Calculated properties

Task: estimate the DFT-PBEsol result for Ni diffusion along the Σ5 (310)[001] symmetric tilt grain boundary in fcc Cu (remark: the same calculation in r2SCAN missed its lab check).
Answer: vacancy-mediated migration barrier of substitutional Ni on Cu sites along [001], as an Ni–vacancy pair 0.78 eV, vacancy-mediated migration barrier of substitutional Ni on Cu sites along [1-30], as an Ni–vacancy pair 0.89 eV, Ni interstitial(cy) migration barrier along [001] 0.46 eV and Ni interstitial(cy) migration barrier along [1-30] 0.91 eV